Computed values

We ran DFT-PBEsol on bulk diffusion of O in W (remark: the same calculation in r2SCAN missed its lab check) and found that its substitutional oxygen energy relative to the most stable oxygen state there is 0.25 eV and its energy of the O interstitial relative to the lowest-energy O configuration there is 0.00 eV.